Calculated properties

| Crystal | Symmetry | Theory | Average imaginary part of the interband relative permittivity (800–2500 nm) |
|---|---|---|---|
| Pt2Ag6Au | C2/m | r2SCAN meta-GGA | 29 |
| ScIr5Ga4 | P4/mmm, no. 123 | r2SCAN meta-GGA | 27 |
| LaSbTe | P4/nmm, no. 129 | r²SCAN+rVV10 | 8.9 |
| NbSi | P212121, no. 19 | r2SCAN meta-GGA | 41 |
| La2ZnP4 | P-4m2, no. 115 | r2SCAN meta-GGA | 10 |
| Ti2Mn3Fe | R-3m, no. 166 | r2SCAN meta-GGA | 51 |
| ErAlGe | Cmcm | r2SCAN meta-GGA | 24 |
| ZrRhSi | P-62m | r2SCAN meta-GGA | 28 |
| V3CrMn4 | P4/mmm | r2SCAN meta-GGA | 18 |
| Ti2CrGa | P4/mmm, no. 123 | r2SCAN meta-GGA | 28 |
| TaPd6Cu5 | Cmmm, no. 65 | r2SCAN meta-GGA | 38 |
| Cm2Sb | I4/mmm, no. 139 | r²SCAN+rVV10 | 19 |